Computed values

2×2 adatom structure of clean Si(111), neutral Pb atom on Si's site, 1.54 nm² cell by RPBE//r²SCAN+rVV10 (remark: r2SCAN+rVV10 missed its lab check) => segregation energy from the sixth atomic layer to an adatom's place (negative if favourable) -2.07 eV, segregation energy from the sixth atomic layer to the top atomic layer (a site that bears an adatom) (negative if favourable) -1.01 eV, segregation energy from the sixth atomic layer to the top atomic layer (a threefold site) (negative if favourable) -1.44 eV, segregation energy from the sixth atomic layer to the second atomic layer (negative if favourable) -0.60 eV, segregation energy from the sixth atomic layer to the third atomic layer (negative if favourable) -0.29 eV